First-principles data

Crystal, Symmetry, Method, Volume [Å³/atom]
Y3FeAl3Sn2, P-62m, PBEsol, 20.9
tetragonal Nb8Ni, I4/mmm, r²SCAN, 17.2
tetragonal MgSc2Pd3, P4/mmm, MACE-MPA-0 (machine-learned potential), 17.5
tetragonal CaMgGa3, I-4m2, MACE-MPA-0 (machine-learned potential), 21.4